We ran r2SCAN50 on α-nitrogen (N) (remark: doubtful: it includes the strain energy of another functional's geometry) and found that its energy relative to the P63/mmc structure is -6.84 meV/atom.